Relaxed structures from a DFT study of a Ge dangling bond (backed by two Ge and one O) near the interface of HfO2 on Ge(001)

They can include metastable forms and reference structures, such as a clean host or a free molecule. Learned potentials proposed many of the starting structures, and made any amorphous part.

A reaction's end (FGe88H5Hf37O86), relaxed in HSE06:
217
Lattice="11.3521 0 0 0 11.3521 0 -0.0988 -0.4446 27.7928" pbc="T T T"
Ge 0.337 2.372 0.428
Ge 2.616 0.085 0.544
Ge 8.109 5.452 0.537
Ge 5.842 7.912 0.518
Ge 10.821 8.724 0.504
Ge 5.049 3.174 0.696
Ge 3.265 4.963 0.704
Ge 8.65 11.16 0.658
Ge 9.734 6.924 1.765
Ge 6.963 9.762 1.793
Ge 1.373 4.049 1.924
Ge 1.208 9.887 1.864
Ge 4.144 1.318 1.977
Ge 10.043 1.282 1.99
Ge 6.887 4.035 2.049
Ge 4.172 6.859 1.958
Ge 11.24 5.547 3.196
Ge 2.7 8.404 3.212
Ge 8.481 2.672 3.316
Ge 8.405 8.375 3.279
Ge 5.583 11.185 3.269
Ge 2.709 2.653 3.44
Ge 5.611 5.564 3.469
Ge 11.326 11.221 3.487
Ge 7.044 1.231 4.697
Ge 9.859 4.162 4.718
Ge 1.317 6.956 4.651
Ge 4.144 9.796 4.699
Ge 4.162 4.104 4.79
Ge 7.031 7.015 4.802
Ge 9.831 9.767 4.751
Ge 1.359 1.283 4.902
Ge 5.637 2.68 6.128
Ge 2.737 5.568 6.121
Ge 11.283 8.356 6.124
Ge 11.262 2.755 6.198
Ge 8.466 5.586 6.172
Ge 5.58 8.425 6.169
Ge 2.808 11.204 6.222
Ge 8.439 11.213 6.155
Ge 7.034 4.132 7.548
Ge 4.248 1.298 7.603
Ge 9.838 1.305 7.579
Ge 1.36 4.18 7.59
Ge 4.148 6.982 7.554
Ge 9.891 6.986 7.607
Ge 1.341 9.772 7.564
Ge 7.03 9.832 7.589
Ge 5.59 5.56 8.94
Ge 5.659 -0.105 9.029
Ge 11.284 -0.132 8.955
Ge 2.813 2.757 8.975
Ge 8.462 2.763 8.996
Ge 11.312 5.584 9.024
Ge 2.746 8.38 9.002
Ge 8.486 8.448 9.004
Ge 1.365 1.307 10.316
Ge 7.026 6.995 10.317
Ge 7.079 1.343 10.426
Ge 4.199 4.191 10.44
Ge 9.922 4.15 10.426
Ge 4.191 9.81 10.366
Ge 1.328 7.015 10.481
Ge 9.912 9.861 10.482
Ge 2.777 -0.086 11.723
Ge 8.494 5.663 11.732
Ge 5.603 8.373 11.748
Ge 0.006 2.676 11.804
Ge 5.651 2.757 11.818
Ge 8.558 0.019 11.879
Ge 2.719 5.568 11.878
Ge -0.026 8.461 11.967
Ge 4.132 1.36 13.146
Ge 7.238 4.106 13.127
Ge 7.027 9.904 13.056
Ge 4.168 6.988 13.234
Ge 1.301 4.136 13.294
Ge 9.865 6.998 13.329
Ge 1.46 9.946 13.316
Ge 10.022 1.355 13.413
Ge 5.874 5.669 14.313
Ge 5.489 -0.172 14.416
Ge 10.784 5.093 14.518
Ge 8.181 8.372 14.531
Ge 9.078 3.305 14.579
Ge 3.172 8.768 14.607
Ge 2.618 2.556 14.664
O 6.76 7.236 14.715
Ge 0.277 0.119 14.884
O 4.373 10.014 15.225
H 6.311 0.499 15.534
O 1.488 1.366 15.515
H 11.23 5.358 15.945
O 5.819 5.236 16.026
O 3.565 2.889 16.071
O 2.568 8.487 16.201
O 8.034 8.834 16.242
O 8.666 3.052 16.277
O 3.003 5.671 16.312
O 10.92 10.798 16.305
O 8.457 5.965 16.684
Hf 6.597 7.137 16.862
O -0.016 7.972 17.08
O 4.967 8.092 17.201
O 4.335 0.557 17.344
Hf 1.858 6.935 17.404
O 8.085 0.548 17.512
O 5.796 3.055 17.505
Hf 7.513 4.211 17.494
Hf 4.008 4.441 17.482
O 2.096 10.686 17.527
Hf 4.019 9.821 17.57
Hf 2.436 1.342 17.737
O 0.287 5.684 17.859
Hf 6.207 1.134 17.961
Hf 0.28 9.78 18.023
O 2.237 3.368 18.073
Hf 8.178 9.876 18.141
Hf 9.854 6.798 18.193
O 6.137 10.309 18.207
O 5.894 5.658 18.368
O 7.652 7.754 18.513
O 0.517 1.233 18.592
Hf 9.742 1.604 18.568
O 2.862 5.711 18.841
O 1.961 8.382 18.849
O 9.895 10.939 18.802
O 10.501 3.529 18.937
O 8.07 2.776 18.983
O 8.367 5.299 18.982
O 9.883 8.687 18.99
Hf 0.949 4.336 19.24
O 4.002 9.932 19.582
O 2.896 1.173 19.756
O 5.782 0.997 19.871
O 4.282 3.779 19.854
Hf 6.845 6.481 19.938
O 0.609 10.24 20.041
O 10.327 6.186 20.097
O 7.817 10.22 20.135
Hf 9.178 4.118 20.467
O 6.04 8.202 20.542
O 10.113 1.502 20.633
Hf 5.794 10.273 20.581
Hf 0.995 0.899 20.68
Hf 2.466 9.097 20.726
O 1.223 2.925 20.782
Hf 3.466 5.455 20.809
Hf 4.464 2.122 20.889
O 1.366 5.474 20.949
Hf 9.707 10.18 20.858
O 7.939 5.517 21.343
O 3.431 7.382 21.293
O 5.44 5.793 21.452
O 10.56 4.386 21.921
Hf 10.989 6.661 21.945
O 9.562 8.475 21.93
O 8.202 3.08 22.024
O 0.927 8.295 22.032
O 4.246 9.571 22.024
O 2.062 10.849 21.967
O 10.918 -0.212 22.259
O 5.494 0.32 22.266
O 8.398 0.118 22.403
O 3.243 1.754 22.433
Hf 5.213 7.776 22.408
O 5.41 3.148 22.529
O 3.108 4.391 22.498
Hf 1.066 3.941 22.56
Hf 9.624 1.702 22.748
Hf 6.854 4.519 22.725
O 6.798 9.198 22.808
Hf 3.691 -0.109 23.253
O 0.341 2.085 23.263
O 6.775 6.718 23.39
Hf 0.677 9.832 23.377
O 0.855 5.815 23.491
O 9.621 6.418 23.473
Hf 8.439 8.163 23.732
Hf 6.922 -0.248 23.777
Hf 3.887 3.221 23.956
O 2.551 9.753 24.211
O 4.573 7.481 24.336
O 9.508 3.329 24.436
O 10.493 9 24.478
O 1.859 3.684 24.628
O 9.533 0.85 24.674
O 7.333 4.623 24.666
O 5.049 10.46 24.674
O 3.109 1.4 24.849
O 6.964 1.536 24.816
O 0.488 -0.16 24.937
O 4.809 4.723 24.874
O 8.126 9.858 24.913
Hf 1.114 1.706 25.148
Hf 9.306 5.298 25.104
Hf 6.071 6.276 25.291
Hf 1.474 5.633 25.414
O 8.126 6.967 25.504
Hf 3.886 9.018 25.529
Hf 9.948 10.524 25.705
Hf 8.506 2.217 25.777
O 2.175 7.579 25.821
O 11.05 5.58 26.092
H 1.496 8.08 26.287
O 11.045 2.297 26.591
O 5.266 7.835 26.665
O 2.587 4.955 26.934
O 8.534 0.426 27.021
O 8.595 4.068 26.95
H -0.044 7.811 26.97
H 5.412 2.339 27.074
O 3.302 9.99 27.171
F 11.174 10.762 27.341
O 1.734 1.096 27.567
O 6.66 6.017 27.622
O 9.324 9.266 27.628

A reaction's end (FGe88H5Hf37O86), relaxed in HSE06:
217
Lattice="11.3521 0 0 0 11.3521 0 -0.0988 -0.4446 27.7928" pbc="T T T"
H 1.712 7.339 0.177
Ge 0.337 2.409 0.462
Ge 8.118 5.477 0.525
Ge 5.859 7.94 0.492
Ge 2.657 0.029 0.608
Ge 3.299 4.92 0.607
Ge 10.978 8.857 0.576
Ge 5.12 3.183 0.668
Ge 8.693 11.327 0.737
H 1.406 7.016 0.785
Ge 9.784 6.96 1.68
Ge 7.032 9.782 1.746
Ge 1.447 4.062 1.927
Ge 4.186 6.854 1.898
Ge 4.189 1.348 1.954
Ge 1.325 9.919 2.016
Ge 10.068 1.407 2.082
Ge 6.92 4.068 2.062
Ge 11.29 5.584 3.157
Ge 8.473 8.411 3.241
Ge 5.644 11.21 3.232
Ge 2.785 8.382 3.264
Ge 2.765 2.666 3.445
Ge 8.495 2.751 3.382
Ge 5.625 5.597 3.447
Ge -0.004 11.277 3.529
Ge 7.069 1.256 4.702
Ge 9.912 4.234 4.728
Ge 1.354 6.963 4.66
Ge 4.222 9.827 4.697
Ge 4.202 4.13 4.788
Ge 7.076 7.047 4.764
Ge 9.863 9.796 4.756
Ge 1.412 1.324 4.923
Ge 5.672 2.71 6.131
Ge 2.778 5.583 6.124
Ge 11.324 8.384 6.119
Ge 11.313 2.806 6.2
Ge 8.505 5.64 6.171
Ge 5.649 8.457 6.162
Ge 2.866 11.229 6.22
Ge 8.473 11.243 6.153
Ge 7.076 4.168 7.535
Ge 4.199 7.01 7.532
Ge 4.293 1.33 7.61
Ge 9.882 1.341 7.561
Ge 1.407 4.215 7.604
Ge 9.93 7.03 7.612
Ge 1.39 9.797 7.552
Ge 7.082 9.862 7.594
Ge -0.024 -0.1 8.935
Ge 5.635 5.595 8.931
Ge 5.712 -0.075 9.027
Ge 2.857 2.787 8.981
Ge 8.505 2.795 8.976
Ge 0.005 5.627 9.023
Ge 2.798 8.403 8.982
Ge 8.532 8.488 9.015
Ge 1.406 1.329 10.303
Ge 7.062 7.035 10.316
Ge 4.244 9.828 10.343
Ge 7.136 1.375 10.418
Ge 4.244 4.23 10.435
Ge 9.958 4.185 10.401
Ge 1.381 7.055 10.476
Ge 9.963 9.901 10.482
Ge 2.833 -0.072 11.686
Ge 8.538 5.699 11.712
Ge 0.036 2.708 11.768
Ge 5.694 2.781 11.796
Ge 5.638 8.406 11.757
Ge 8.613 0.056 11.888
Ge 2.762 5.606 11.877
Ge 0.033 8.507 11.965
Ge 4.17 1.375 13.103
Ge 7.281 4.133 13.09
Ge 7.061 9.95 13.06
Ge 1.332 4.15 13.251
Ge 4.2 7.026 13.256
Ge 9.915 7.032 13.307
Ge 1.54 9.983 13.305
Ge 10.097 1.393 13.411
Ge 5.92 5.689 14.286
Ge 5.52 -0.12 14.422
Ge 9.114 3.339 14.543
Ge 10.829 5.118 14.482
Ge 8.229 8.402 14.506
Ge 2.693 2.61 14.603
O 6.815 7.26 14.69
Ge 3.216 8.808 14.652
Ge 0.42 0.2 14.866
O 4.399 10.082 15.249
H 6.313 0.575 15.539
O 1.627 1.426 15.536
O 3.833 3.224 15.721
H 11.284 5.384 15.904
O 5.893 5.272 16.006
O 8.653 3.09 16.223
O 2.592 8.534 16.237
O 8.092 8.866 16.221
O 3.052 5.79 16.262
O 11.068 10.807 16.25
O 8.509 5.997 16.66
Hf 6.647 7.166 16.838
O 0.012 7.947 17.037
O 5.039 8.156 17.163
Hf 4.059 4.484 17.34
Hf 7.516 4.229 17.448
Hf 1.882 6.945 17.41
O 8.104 0.597 17.54
O 4.349 0.666 17.456
O 5.804 3.097 17.506
Hf 4.128 9.878 17.613
O 2.157 10.663 17.59
O 2.339 3.31 17.904
O 0.32 5.659 17.858
Hf 2.425 1.265 17.985
Hf 0.334 9.756 17.959
Hf 6.248 1.215 18.083
Hf 8.162 9.911 18.094
O 6.181 10.386 18.127
Hf 9.89 6.743 18.163
O 5.885 5.699 18.333
O 7.673 7.791 18.503
Hf 9.738 1.59 18.612
O 0.496 1.276 18.678
O 9.945 10.887 18.679
O 2.874 5.633 18.8
O 10.487 3.535 18.893
O 8.346 5.309 18.941
O 1.958 8.362 18.873
O 8.032 2.776 18.957
O 9.985 8.615 19.003
Hf 1.009 4.233 19.146
O 4.09 9.91 19.63
O 2.845 1.074 19.939
Hf 6.829 6.511 19.913
O 5.814 0.959 19.986
O 4.243 3.684 19.977
O 0.629 10.265 20.013
O 10.285 6.128 20.078
O 7.91 10.215 20.136
Hf 9.161 4.145 20.433
O 6.026 8.217 20.545
O 10.033 1.532 20.651
O 1.202 2.901 20.744
Hf 2.468 9.127 20.724
Hf 9.845 9.89 20.682
Hf 3.436 5.404 20.795
Hf 5.881 10.281 20.768
Hf 0.868 0.896 20.866
O 1.336 5.394 20.88
Hf 4.443 2.048 21.038
O 7.899 5.528 21.304
O 3.361 7.364 21.267
O 5.397 5.794 21.416
O 9.414 8.31 21.826
O 10.508 4.382 21.926
Hf 10.921 6.603 21.933
O 8.122 3.13 21.983
O 0.794 8.307 21.974
O 4.141 9.562 22.071
O 1.92 10.835 22.077
O 10.722 10.985 22.204
O 5.322 0.34 22.365
Hf 5.122 7.77 22.38
O 8.05 0.34 22.55
O 3.148 1.767 22.545
Hf 1.018 3.921 22.517
O 3.056 4.428 22.548
O 5.341 3.142 22.635
Hf 9.424 1.688 22.705
Hf 6.789 4.542 22.693
O 6.695 9.292 22.727
O 0.282 1.935 23.077
O 6.733 6.735 23.331
Hf 3.549 -0.148 23.387
Hf 0.568 9.767 23.39
O 0.794 5.802 23.468
O 9.548 6.411 23.451
Hf 8.343 8.151 23.653
Hf 6.698 -0.209 23.931
Hf 3.77 3.245 24.023
O 4.61 7.51 24.311
O 10.26 8.999 24.328
O 2.404 9.657 24.256
O 9.483 3.324 24.423
O 1.687 3.615 24.552
O 7.286 4.641 24.627
O 9.501 0.867 24.688
O 4.885 10.449 24.733
O 2.885 1.346 24.927
O 4.736 4.743 24.916
O 7.97 9.849 24.936
O 6.869 1.547 24.991
Hf 0.908 1.669 25.045
O 0.331 -0.287 25.064
Hf 9.269 5.319 25.086
Hf 6.03 6.293 25.262
Hf 1.414 5.628 25.42
O 8.07 6.999 25.468
Hf 3.625 8.786 25.608
Hf 9.763 10.469 25.624
Hf 8.482 2.248 25.799
O 2.351 7.29 25.837
O 10.956 5.595 26.107
O 11.014 2.284 26.622
O 5.263 7.823 26.65
O 2.494 4.6 26.839
F 0.148 8.307 26.753
O 8.557 4.077 26.94
O 8.552 0.486 27.042
H 5.512 2.321 27.066
O 3.31 9.892 27.267
O 1.457 0.786 27.639
O 6.676 6.036 27.629
O 9.757 9.71 27.707

A reaction's end (FGe88H3Hf37O86), relaxed in HSE06:
215
Lattice="11.3521 0 0 0 11.3521 0 -0.0988 -0.4446 27.7928" pbc="T T T"
Ge 0.418 2.476 0.493
Ge 8.161 5.513 0.514
Ge 5.88 7.97 0.495
Ge 2.718 0.054 0.588
Ge 10.972 8.933 0.587
Ge 8.69 0.067 0.663
Ge 5.123 3.257 0.692
Ge 3.317 5.032 0.692
Ge 9.804 7.007 1.681
Ge 7.069 9.827 1.724
Ge 4.22 1.386 1.96
Ge 10.092 1.443 2.048
Ge 1.489 4.104 1.984
Ge 4.231 6.921 1.963
Ge 1.342 9.972 2.006
Ge 6.949 4.121 2.065
Ge 11.303 5.624 3.171
Ge 8.484 8.441 3.244
Ge 5.672 11.237 3.229
Ge 2.783 8.427 3.279
Ge 8.516 2.776 3.37
Ge 0.001 -0.04 3.521
Ge 2.799 2.687 3.476
Ge 5.654 5.623 3.482
Ge 7.094 1.277 4.705
Ge 9.921 4.254 4.732
Ge 1.367 6.989 4.677
Ge 4.235 9.859 4.701
Ge 4.231 4.15 4.818
Ge 7.096 7.077 4.784
Ge 9.878 9.818 4.761
Ge 1.415 1.345 4.93
Ge 2.785 5.595 6.142
Ge 11.326 8.396 6.134
Ge 5.69 2.712 6.15
Ge 11.311 2.817 6.209
Ge 8.511 5.649 6.183
Ge 5.645 8.47 6.171
Ge 2.862 11.24 6.226
Ge 8.479 11.252 6.167
Ge 4.291 1.329 7.617
Ge 9.886 1.345 7.58
Ge 1.409 4.213 7.614
Ge 7.088 4.169 7.554
Ge 4.201 7.019 7.554
Ge 9.935 7.029 7.623
Ge 1.393 9.802 7.569
Ge 7.077 9.866 7.604
Ge 5.628 5.582 8.945
Ge -0.028 -0.107 8.957
Ge 5.687 -0.089 9.04
Ge 2.847 2.771 8.992
Ge 8.502 2.787 9.004
Ge -0.004 5.61 9.034
Ge 2.786 8.399 9.01
Ge 8.522 8.477 9.019
Ge 1.402 1.315 10.334
Ge 7.061 7.013 10.323
Ge 7.109 1.356 10.424
Ge 4.231 4.207 10.445
Ge 9.964 4.164 10.433
Ge 4.22 9.824 10.383
Ge 1.363 7.03 10.491
Ge 9.948 9.88 10.489
Ge 8.531 5.674 11.73
Ge 2.796 -0.09 11.752
Ge 0.03 2.674 11.816
Ge 5.67 2.755 11.815
Ge 5.624 8.373 11.757
Ge 8.577 0.025 11.882
Ge 2.739 5.566 11.886
Ge -0.003 8.464 11.975
Ge 7.278 4.092 13.094
Ge 7.048 9.902 13.058
Ge 4.154 1.363 13.164
Ge 4.196 6.97 13.24
Ge 1.32 4.131 13.308
Ge 9.889 6.997 13.342
Ge 1.478 9.921 13.34
Ge 10.044 1.337 13.417
Ge 5.91 5.633 14.289
Ge 5.502 -0.186 14.423
Ge 10.797 5.083 14.529
Ge 8.187 8.356 14.531
Ge 9.094 3.288 14.568
Ge 3.183 8.726 14.629
Ge 2.611 2.532 14.682
O 6.774 7.21 14.679
Ge 0.266 0.072 14.906
O 4.37 10.002 15.209
H 6.324 0.467 15.548
O 1.472 1.331 15.51
O 5.871 5.182 15.992
H 11.243 5.33 15.958
O 3.518 2.834 16.117
O 8.64 3.014 16.249
O 2.593 8.439 16.224
O 7.992 8.802 16.232
O 10.894 10.762 16.326
O 3.005 5.616 16.361
O 8.465 5.926 16.659
Hf 6.578 7.1 16.838
O 0.025 7.881 17
O 4.971 8.075 17.152
O 4.321 0.534 17.332
Hf 1.825 6.884 17.423
O 8.085 0.48 17.494
O 5.759 3.014 17.5
Hf 7.467 4.167 17.451
Hf 4.024 9.804 17.549
O 2.08 10.634 17.521
Hf 3.96 4.375 17.553
Hf 2.413 1.29 17.72
O 0.251 5.615 17.902
Hf 6.207 1.092 17.962
Hf 0.248 9.681 18.036
O 2.185 3.311 18.107
Hf 8.168 9.802 18.148
Hf 9.824 6.686 18.167
O 6.098 10.279 18.185
O 5.828 5.613 18.338
Hf 9.723 1.524 18.529
O 7.583 7.698 18.508
O 0.483 1.191 18.571
O 9.844 8.595 18.768
O 8.016 2.696 18.949
O 8.308 5.238 18.95
O 2.783 5.653 18.893
O 1.853 8.305 18.892
O 9.852 10.87 18.867
O 10.439 3.456 18.957
Hf 0.884 4.253 19.287
O 3.948 9.861 19.561
O 2.872 1.11 19.749
O 5.737 0.962 19.853
O 4.233 3.751 19.86
Hf 6.77 6.427 19.912
O 0.617 10.206 20.041
O 7.734 10.179 20.117
O 10.228 6.122 20.163
Hf 9.048 4.01 20.453
O 5.969 8.156 20.503
O 10.047 1.369 20.601
Hf 5.733 10.236 20.564
Hf 0.984 0.84 20.652
Hf 2.415 9.093 20.744
O 1.239 2.861 20.819
Hf 3.392 5.426 20.845
Hf 4.419 2.08 20.892
O 1.234 5.432 21.006
Hf 9.543 10.418 20.979
O 7.832 5.418 21.31
O 3.343 7.349 21.336
O 5.359 5.777 21.449
O 10.442 3.896 21.902
Hf 10.98 6.751 21.919
O 9.537 8.584 21.879
O 8.053 3.013 22.043
O 4.18 9.546 22.025
O 2.021 10.834 21.987
O 0.895 8.327 22.13
O 5.431 0.318 22.212
O 10.924 -0.114 22.338
O 8.372 0.147 22.361
Hf 5.175 7.756 22.378
O 3.22 1.746 22.477
O 5.335 3.146 22.482
O 3.033 4.385 22.524
Hf 1.007 3.891 22.615
Hf 9.667 1.852 22.743
O 6.761 9.226 22.711
Hf 6.765 4.499 22.754
Hf 3.653 -0.125 23.288
O 9.54 6.457 23.335
O 6.787 6.682 23.34
O 0.35 2.063 23.399
Hf 0.609 9.892 23.443
O 0.614 5.708 23.514
Hf 8.389 8.215 23.624
Hf 6.803 -0.192 23.737
Hf 3.863 3.212 23.962
O 4.712 7.558 24.325
O 2.44 9.883 24.312
O 9.542 3.389 24.416
O 10.308 9.101 24.387
O 9.277 0.968 24.619
O 5.009 10.448 24.613
O 6.707 1.626 24.737
O 1.876 3.702 24.659
O 7.391 4.543 24.714
O 4.899 4.745 24.743
O 3.108 1.412 24.914
O 7.967 9.887 24.895
Hf 9.377 5.381 25.029
O 0.284 -0.133 25.13
Hf 1.136 1.726 25.229
Hf 6.105 6.32 25.27
Hf 1.442 5.706 25.441
O 8.13 7.003 25.442
O 2.345 7.42 25.535
Hf 3.698 8.867 25.543
Hf 8.239 2.442 25.618
Hf 9.713 10.626 25.59
O 10.977 5.685 26.145
O 11.213 2.466 26.665
O 5.248 7.813 26.66
O 2.556 4.933 26.946
F 0.326 8.235 26.884
O 8.474 0.605 26.987
O 8.602 4.099 26.955
H 5.492 2.416 27.071
O 3.386 9.922 27.252
O 1.567 0.868 27.613
O 6.711 6.075 27.626
O 9.792 9.795 27.64
